Calculated properties

r²SCAN gives the (11-20) surface plane of Ga2Al2NP3 [R3m] (5.5 Å film) an ionization energy of 5.6 eV.

r²SCAN predicts that a (111) film of Rb2ZrBr6 (about 12 Å thick (on the ordered crystal's own axes), with K for the outermost Rb) has an ionization energy of 6.8 eV.

r²SCAN+D3(BJ) gives an isolated sheet of AuHS [Aem2] (1 layer) an ionization energy of 4.7 eV.

r²SCAN predicts that the (100) surface plane of MgZrN2 [Pnma] (9.6 Å film) has an ionization energy of 4.3 eV.

MGGAC gives the (100) surface plane of Tl2CdGeS4 [I-42m] (11.5 Å film) an ionization energy of 6.4 eV.

r²SCAN predicts that the (001) surface plane of wolframite-type GaNbO4 (7.4 Å film) has an ionization energy of 7.0 eV.

r²SCAN gives the (001) surface of CaO2 [Immm] (11.4 Å film) an ionization energy of 4.1 eV.

PBEsol predicts that the (100) surface of La2FeAlO6 [I4/m] (8.1 Å film) (remark: not the ground state) has an ionization energy of 4.7 eV.